- Lu3Ir3Ga8 (space group Immm), r²SCAN geometry, a < b < c setting: HSE06 + Boltzmann transport with a constant relaxation time (remark: the same calculation in r2SCAN missed its lab check on Hall coefficients for a constant mean free path; the mean Hall coefficient's sign depends on the scattering that is assumed; so anisotropic that a polycrystal's value can lie far from the mean) normal Hall coefficient at 295 K (low field along a, negative for n-type conduction) -7.18 ×10⁻¹⁰ m³/C, ordinary low-field Hall coefficient RH for B ∥ b at 295 K (negative for electrons) -2.27 ×10⁻¹⁰ m³/C, initial slope dρ_H/dB of the ordinary Hall resistivity at 295 K for B ∥ c (negative if electron-like) -0.251 ×10⁻¹⁰ m³/C, ordinary Hall effect (OHE) coefficient averaged over orientations at 295 K (weak field, negative for electrons) -3.23 ×10⁻¹⁰ m³/C
- amorphous 2:2:1 indium-gallium-zinc oxide, Ga atom (bonded to 4 O at 1.82 to 1.86 Å), quenched sample no. 6, free of defects: LAK on r2SCAN geometries (remark: such values missed their lab check; a learned potential made the glass) ⁷¹Ga NMR quadrupolar coupling parameter C_Q -17.3 MHz
- gas-phase reaction MoO2Br2 + B(OH)(OSiH3)2 → MoO(OB(OSiH3)2)(OH)Br2, second reactant: a molecular model of boron's hydroxyl; surface modeled: silica: ωB97X-D3(BJ) charge on the molybdenum centre in the product by Hirshfeld partitioning 0.89 e
- an isolated pair of neutral He and Ne atoms, lowest electronic state found, relative to the separate atoms: scalar-relativistic MP2 (remark: the same calculation in r2SCAN missed its lab check on noble gases' repulsion below 80 eV) pair potential V(r) at r = 2 Å 0.126 eV, pair potential V(r) at r = 2.2 Å 0.047 eV, pair potential V(r) at r = 2.4 Å 0.016 eV
- the gas-phase dissociative ionization e⁻ + CuH(hfac) → CuH + hfac⁺ (rearranged) + 2 e⁻, hfac: hexafluoroacetylacetonato: B2GP-PLYP-D3(BJ)//ωB97X-D3(BJ) (remark: not checked against measurements) thermochemical threshold at 0 K 12.36 eV
- gas-phase dissociative electron attachment e⁻ + MoO2(NMe2)2 → MoO(NMe2)2 + O⁻: PBE0-D3(BJ)//ωB97X-D3(BJ) (remark: not checked against measurements) thermochemical threshold at 0 K 5.30 eV
- InGaZnO4 (space group P2/m), complex formed by the oxygen vacancy and hydrogen at an interstitial site, Ga and Zn ordered in rows, charge +1, on the O site with 2 Ga at 1.88 to 2.15 Å and 2 Zn at 1.97 Å, atom: Zn with 4 O at 1.96 to 2.20 Å, 2.0 Å from the defect: PBEsol ΔSCF on r2SCAN geometries (remark: such values missed their lab check, which had only other elements) ΔEB(Zn 2p) relative to the perfect crystal 0.80 eV
- gas-phase oxidative addition Ru(C2H5)Cp(CO) + SiH4 → RuH(C2H5)(SiH3)Cp(CO): PBE0-D3(BJ)//ωB97X-D3(BJ) (remark: the same calculation in ωB97M-V missed its lab check on activation energies; part of the path wasn't followed, so the barrier may be higher) ΔH‡ (298 K, singlet path, vs. separated reactants) 48.3 kJ/mol
- amorphous 1:3:2 indium-gallium-zinc oxide, O atom (neighbours Ga at 1.82 Å (which has 4 O), Ga at 1.87 Å (5 O), Zn at 2.01 Å (5 O); 3.31 Å from the defect) at an O vacancy (charge +2; the missing O was bonded to 1 In, 1 Ga and 1 Zn; nearest metals In at 2.4 Å, Zn at 2.4 Å, Ga at 3.2 Å, Ga at 3.3 Å and In at 3.4 Å), broadening of 1 eV, energy axis shifted so the ZnO peak matches experiment: LAK with a full core hole on r2SCAN geometries (remark: such values missed their lab check; a learned potential made the glass; includes a lasting rearrangement of the glass) X-ray absorption onset E_onset at the O K edge (0.25 Mb criterion) 532.15 eV, center of gravity of the O K-edge absorption from 528 to 548 eV 538.84 eV, O K-edge XAS peak position (1st of 3 peaks) 534.0 eV, O K-edge XAS peak position (peak 2 of 3) 536.9 eV, O K-edge absorption peak energy (3rd of 3 peaks) 540.2 eV
- SiF3(NHSiH3) + H2SO4 → SiH3(NH2) + SiF3(OS(O)2(OH)) in aqueous solution, in pure water, 1 M undissociated molecules, continuum solvation only: DLPNO-CCSD(T)/CBS//B3LYP-D4 plus ωB97M-V/SMD solvation (remark: checked against only a few measurements) ΔG_rxn at 25 °C 17.5 kJ/mol
- the gas-phase dissociative electron attachment e⁻ + HfMeF3 → HfF3 + CH3⁻: ωB97M-V//ωB97X-D3(BJ) (remark: not checked against measurements) thermochemical threshold at 0 K 3.45 eV
- one He atom on free-standing pristine monolayer InSe: rev-vdW-DF2 on r2SCAN+rVV10 geometries (remark: r2SCAN+rVV10 missed its lab check on the few such cases measured) physisorption energy (negative if bound) -0.010 eV, potential energy at the intrapore minimum (free-gas limit taken as zero) 0.57 eV
- gas-phase dissociative ionization e⁻ + AlH(nBu) → AlH + nBu⁺ (rearranged) + 2 e⁻: PBE0-D3(BJ)//ωB97X-D3(BJ) (remark: not checked against measurements) thermochemical threshold at 0 K 8.92 eV
- clean Si(001)-2×1, reaction SiH3CH3(g) → SiH2CH3* + H* (dissociative adsorption; SiH2CH3 goes to the As atom and H to the Si atom) at the two atoms of one dimer (bare Si and bare As), 2.36 nm² cell: transition-state theory on r2SCAN+rVV10 (remark: this method missed its lab check on barriers) log10 of the reaction rate per free site in s⁻¹ from the gas at 1 Torr and 400 °C 0.2, log10 of the reaction rate per free site in s⁻¹ from the gas at 1 Torr and 600 °C 0.6, log10 of the reaction rate per free site in s⁻¹ from the gas at 1 Torr and 800 °C 0.9, log10 of the reaction rate per free site in s⁻¹ from the gas at 1 Torr and 1000 °C 1.1, base-10 logarithm of the rate constant (s⁻¹) at 400 °C, with the adsorbed state as the initial state 7.2, base-10 logarithm of the rate constant (s⁻¹) at 600 °C, with the adsorbed state as the initial state 8.3
- alpha-ThSi2-type SrSi2, r2SCAN-optimized geometry: PBEsol + Boltzmann transport with a constant mean free path (remark: the same calculation in r2SCAN missed its lab check; a component's sign depends on the scattering that is assumed) normal Hall coefficient at 295 K (low field along a, negative for n-type conduction) 0.945 ×10⁻¹⁰ m³/C, initial slope dρ_H/dB of the ordinary Hall resistivity at 295 K for B ∥ c (negative if electron-like) -0.715 ×10⁻¹⁰ m³/C, ordinary Hall effect (OHE) coefficient averaged over orientations at 295 K (weak field, negative for electrons) 0.391 ×10⁻¹⁰ m³/C
- gaseous W(NO)⁺, quintet, cation of: nitrosyltungsten: B2GP-PLYP-D3(BJ)//ωB97X-D3(BJ) (remark: the triplet is spin-contaminated, so the true gap may differ much; a ground state's spin is unsure; spin-contaminated) Eel(S = 1) − Eel(S = 2) 0.03 eV
- N vacancy near the Si3N4/Al0.25Ga0.75N interface, polar faces of Al0.25Ga0.75N, 3.3-Å depth in Al0.25Ga0.75N relative to interface 2, (000-1) (N-polar) Al0.25Ga0.75N face adjoining Si3N4, bonded to 1 Al plus 3 Ga atoms: HISS (remark: one site in one model; a metastable level in HSE06; the same calculation in HSE06 missed its lab check) E(+2/+1) − EV, with EV of Al0.25Ga0.75N 1.25 eV, E(+1/0) − EV, with EV of Al0.25Ga0.75N 3.78 eV, E(0/-1) − EV, with EV of Al0.25Ga0.75N 2.82 eV
- single Cr atom on free-standing monolayer 1H-WSe2 with a V_WSe3 vacancy complex (one W and three neighbouring Se, cut from the upper face): HSE06+rVV10 on r2SCAN+rVV10 geometries (remark: the same calculation in r2SCAN+rVV10 missed its lab check) depth of the deepest binding site below the free-atom energy (positive if bound) 3.78 eV, relative energy of the permeation transition state (reference: isolated atom) -3.68 eV, energy of the lowest-energy site referenced to the adatom on the pristine sheet -3.03 eV, energy change from an adatom on the pristine sheet to the transition state for crossing the sheet -2.93 eV
- Si-I, complex formed by substitutional indium and copper at an interstitial site, charge 0, atom: In with 4 Si at 2.50 to 2.60 Å and 1 Cu at 2.69 Å, part of the defect: r2SCAN ΔSCF (remark: such values missed their lab check, which had only other elements; one k-point can split like atoms by about 0.3 eV) In 3d BE shift referenced to the indium-on-silicon defect with charge -1 0.50 eV, In 3d BE shift due to initial-state effects, relative to the In-on-Si defect at q = -1 0.50 eV, In 3d XPS shift due to final-state effects (referenced to indium substituting for silicon in the -1 charge state) 0.00 eV
- tetragonal (P42/nmc) Hf0.25Zr0.75O2 with uncompensated O vacancies on 6.25% of the O sites, fully relaxed, single Zr24Hf8O60 SQS: r2SCAN+rVV10 (remark: not checked against measurements) min(apc, bpc, cpc) 5.060 angstrom, intermediate pseudocubic lattice parameter 5.069 angstrom, longest cell edge in the pseudocubic setting 5.169 angstrom
- TiN(111), with a full layer of O in the places of the next N, and H on one O in three, reaction O-H* + SiMe3(NMe2) → O-SiMe3* + HNMe2 (first ligand exchange), surface cell area 0.93 nm²: r2SCAN+rVV10 (remark: the saddle covers only a later part of the step) d(H–N) at the TS (bond formed) 1.02 angstrom, d(Si–O) at the TS (bond formed) 1.97 angstrom, d(O–H) at the TS (bond cleaved) 1.79 angstrom, d(Si–N) at the TS (bond cleaved) 2.07 angstrom, lower bound on ν_imag at the transition state 78 cm-1
- amorphous 5:1:6 indium-gallium-zinc oxide, O atom (neighbours Zn at 1.97 Å (which has 3 O), In at 2.12 Å (5 O), Zn at 2.14 Å (5 O), Zn at 2.14 Å (4 O); 2.59 Å from the defect) at interstitial H (charge 0; as H on metal; nearest metals Zn at 1.7 Å, Zn at 1.7 Å, In at 3.0 Å, Ga at 3.3 Å and Zn at 3.7 Å): LAK on r2SCAN geometries (remark: a learned potential made the glass; the structure isn't a minimum in HSE06; this form is never the stable one in HSE06) s-channel spin population in the atom's projector augmented-wave sphere 0.005 electrons, p spin population ρp inside the atom's PAW sphere 0.129 electrons
- amorphous InZnO_x (In/Zn = 2/1), O atom (bonded to 3 In and 1 Zn; 3.95 Å from the defect) at interstitial H (charge -1; as a hydroxyl; nearest metals In at 2.3 Å, Zn at 2.3 Å, In at 2.4 Å, In at 2.5 Å and In at 2.9 Å): DFT-r2SCAN (remark: such values missed their lab check; a learned potential made the glass; it may ionize in a larger cell; metals trap two of the electrons, and in HSE06 such forms are almost never as stable as charge +1; includes a lasting rearrangement of the glass; the sign means little, as η is near 1) ¹⁷O C_Q 0.65 MHz, asymmetry ηQ of the quadrupole coupling tensor 0.94
- amorphous Si3N4 with 4.3×10¹⁴ cm⁻² NH2 and 4.3×10¹⁴ cm⁻² NH, reaction N-H* + Ti(NMe2)4 → N-Ti(NMe2)3* + HNMe2 (Ti(NMe2)4 = tetrakis(dimethylamido)titanium) at a full inhibitor layer of acetic acid (bound by AcOH + NH2* → C2H3O2* + NH3; 4.3 per nm²), less one molecule per cell,, 1.16 nm² surface unit cell: r2SCAN+rVV10 (remark: not checked against measurements; from a constrained structure, not a true saddle; its edge-sharing tetrahedra may be unusually reactive; one patch of a glass that a learned potential made; the slab has a lower form) ETS − E(separated reactants) 0.10 eV, activation energy Ea referenced to the adsorbed state 0.98 eV, shift of the transition-state energy by the inhibitor, inhibited less uninhibited surface, each at its best site 0.50 eV
- gaseous Al(O)H, name: hydridooxoaluminium: CCSD(T)//ωB97X-D3(BJ) (remark: not checked against measurements) vertical ionisation energy (VIE) 10.09 eV, ionization energy (adiabatic) 9.84 eV, adiabatic electron affinity (AEA) 0.99 eV, vertical photodetachment energy of the anion 1.56 eV
- gaseous W(CO)3(NH3), name: amminetricarbonyltungsten: ωB97M-V//ωB97X-D3(BJ) W-centred 6s character of the orbital holding the additional electron in the structurally relaxed anion 24 %, W-centred 5d character of the orbital holding the additional electron in the structurally relaxed anion 17 %, C-centred 2p character of the orbital holding the additional electron in the structurally relaxed anion 10 %, C-centred 2s character of the orbital holding the additional electron in the structurally relaxed anion 7 %, H-centred 1s character of the orbital holding the additional electron in the structurally relaxed anion 4 %, contribution from outside the free atoms' occupied shells to the extra electron's orbital in the optimised anion 34 %
- the aqueous cleavage of the Ge-H bond of GeH(GeH3)2-H (a cluster model of germanium) by HF, 3 further explicit waters, etchant at 1 mol/L, direct path with no adduct: LC-ωPBE-D3(BJ)/SMD//B3LYP-D4 (remark: this method missed its lab check; the change with temperature is unreliable; ωB97M-V's barriers for Ge and SiGe are far above those from measured etch rates) log₁₀(k_TST/s⁻¹) per bond (80 °C, [etchant] = 1 M) -10.4
- gas-phase reaction ZrCl4 + NH3 → ZrCl3(NH2) + HCl: transition-state theory on ωB97M-V//PBE0-D3(BJ) (remark: not checked against measurements; the saddle lies below the separated products; the barrier from the reactants' complex may be much higher) log10(k′/s⁻¹), with k′ the pseudo-first-order rate constant at 100 Pa co-reactant and 200 °C -4.7, log10(k′/s⁻¹), with k′ the pseudo-first-order rate constant at 100 Pa co-reactant and 300 °C -3.2, log10(k′/s⁻¹), with k′ the pseudo-first-order rate constant at 100 Pa co-reactant and 400 °C -2.2
- SiH2 on Ru/Si-terminated RuSi(110) (CsCl prototype): rev-vdW-DF2 shortest interfacial Si–Ru bond, adsorbate Si to surface Ru 2.46 angstrom, shortest silicon-silicon bond from adsorbate to surface 2.91 angstrom, Si-H bond length of the adsorbed species 1.50 angstrom
- amorphous In-Ga oxide (In:Ga = 3:1), Ga atom (bonded to 4 O; to 5 O without the defect; 2.30 Å from the defect) at an O vacancy (charge +2; the missing O was bonded to 3 In and 1 Ga; nearest metals In at 2.2 Å, Ga at 2.3 Å, In at 2.3 Å, In at 2.8 Å and Ga at 3.1 Å): HSE06 on r2SCAN geometries (remark: such values missed their lab check; a learned potential made the glass) ⁷¹Ga NMR quadrupolar coupling parameter C_Q 18.5 MHz
- one V atom on a free-standing 1H-WSe2 sheet with an isolated W vacancy: rev-vdW-DF2 on r2SCAN+rVV10 geometries (remark: not checked against measurements; a trap on the path costs more to leave; from below, a trap on the path costs more to leave; leaving the opening costs more; this method shows no barrier at that structure) through-sheet diffusion barrier from above, starting at the landing site -0.04 eV, ΔE‡ for upward passage through the sheet, relative to the landing site on the lower face -0.04 eV
- isolated slab with 16 metal-atom layers built from bulk ferroelectric Pca21 ZrO2 in the (011) orientation, polar axis [001], no adsorbates, faces labeled by the initial (as-cut) polarization direction: r2SCAN+rVV10 (remark: not checked against measurements; the film left that phase as it relaxed, and what it became depends on the search) layer-resolved ECoN, cation layer 7 from the positive (P+) polar surface 6.2, layer-resolved ECoN, cation layer 8 from the positive (P+) polar surface 6.2, layer-resolved ECoN, cation layer 9 from the positive (P+) polar surface 6.2, layer-resolved ECoN, cation layer 10 from the positive (P+) polar surface 6.2, layer-resolved ECoN, cation layer 11 from the positive (P+) polar surface 6.3, layer-resolved ECoN, cation layer 12 from the positive (P+) polar surface 6.2